Calculations on a missing oxygen atom near the interface of o-Hf0.5Zr0.5O2(100) on a-SiO2 (1.8 Å into the orthorhombic Hf0.5Zr0.5O2 from interface 2, total charge +1, reaction: H in the O vacancy → the vacancy + H on a nearby anion) with HISS + transition-state theory with a kT/h prefactor (remark: one path at one site in one model; an end point may not be fully relaxed; may include a change elsewhere in the stack; not checked against measurements) yield a log10 of the backward rate constant in s⁻¹, including ZPE correction, at 125 °C of 1.0 and a log10 of the backward rate constant in s⁻¹, including ZPE correction, at 400 °C of 6.1.

With HISS + transition-state theory with a kT/h prefactor, we obtain for O-vacancy defect near the interface of an amorphous Al2O3 film on amorphous InGaZnO4 (0.4 Å into the amorphous Al2O3 from interface 2, total charge +1, reaction: H in the O vacancy → the vacancy + H on a nearby anion) (remark: one path at one site in one model; the products have a lower arrangement; not checked against measurements) a log10 of the backward rate constant in s⁻¹, including ZPE correction, at 125 °C of 7.6 and a log10 of the backward rate constant in s⁻¹, including ZPE correction, at 400 °C of 10.0.

With r2SCAN + transition-state theory with a kT/h prefactor, we obtain for a Si dangling bond (backed by three Si, a centre of the Pb family) near the interface of Si(001)/Si4O5N2 interface (0.9 Å into the Si from interface 1, total charge 0, reaction: Si• + H2 → Si-H + H) (remark: one path at one site in one model; the released atom ends up bonded, not free; the same calculation in HSE06 missed its lab check) a log10 of the backward rate constant in s⁻¹, including ZPE correction, at 125 °C of 10.5 and a log10 of the backward rate constant in s⁻¹, including ZPE correction, at 400 °C of 11.7.

With RPBE + transition-state theory with a kT/h prefactor, we obtain for the Si_3≡Si• defect near the interface of SiO2 on Si-strained Si0.75Ge0.25(001) (0.8 Å into the Si0.75Ge0.25 from interface 2, total charge 0, reaction: Si• + H2 → Si-H + H) (remark: one path at one site in one model; the released atom ends up bonded, not free; an end point may not be fully relaxed; the path dips below its end; the same calculation in HSE06 missed its lab check) a log10 of the backward rate constant in s⁻¹, including ZPE correction, at 125 °C of 3.6 and a log10 of the backward rate constant in s⁻¹, including ZPE correction, at 400 °C of 7.6.

Calculations on O-vacancy defect near the interface of an amorphous HfO2 film on amorphous InGaZn4O7 (1.8 Å into the amorphous HfO2 from interface 1, total charge 0, reaction: the O vacancy + H2 → 2 H on its cations) with HISS + transition-state theory with a kT/h prefactor (remark: one path at one site in one model; may include a change elsewhere in the stack; not checked against measurements) yield a log10 of the backward rate constant in s⁻¹, including ZPE correction, at 125 °C of -10.4 and a log10 of the backward rate constant in s⁻¹, including ZPE correction, at 400 °C of -0.7.

With HISS + transition-state theory with a kT/h prefactor, we obtain for near-interfacial oxygen vacancy in the SiO2/Si(001) system (0.0 Å into the Si from interface 1, total charge 0, reaction: Si-Si + H2 → Si-H + H-Si) (remark: one path at one site in one model; the products have a lower arrangement; not checked against measurements) a log10 of the backward rate constant in s⁻¹, including ZPE correction, at 125 °C of -9.5 and a log10 of the backward rate constant in s⁻¹, including ZPE correction, at 400 °C of -0.1.

With HISS + transition-state theory with a kT/h prefactor, we obtain for a regular O site near the a-Al2O3/bixbyite In2O3(001) interface (1.9 Å into the amorphous Al2O3 from interface 1, total charge +1, reaction: O-H → H on another O, sought towards the channel's middle) (remark: one path at one site in one model; the products have a lower arrangement; not checked against measurements) a log10 of the backward rate constant in s⁻¹, including ZPE correction, at 125 °C of 7.8 and a log10 of the backward rate constant in s⁻¹, including ZPE correction, at 400 °C of 10.1.

Calculations on an O vacancy near the interface of amorphous SiO2 on amorphous InGaZnO4 (model 2) (1.8 Å into the amorphous SiO2 from interface 1, total charge 0, reaction: Si-Si + a free H atom → Si• + H-Si, or a bridge of H) with HISS + transition-state theory with a kT/h prefactor (remark: one path at one site in one model; may include a change elsewhere in the stack; not checked against measurements) yield a log10 of the backward rate constant in s⁻¹, including ZPE correction, at 125 °C of -18.9 and a log10 of the backward rate constant in s⁻¹, including ZPE correction, at 400 °C of -5.7.